Computed values

| Crystal | Space group | System | Functional | Workfunction [eV] |
|---|---|---|---|---|
| Pt-Cu compound Pt4Cu3 | I4/mmm | (100) facet, film thickness 5.4 Å | HISS | 5.4 |
| strontium arsenide (Sr2As) | I4/mmm | (100) facet, film thickness 11.9 Å | BEEF-vdW | 2.7 |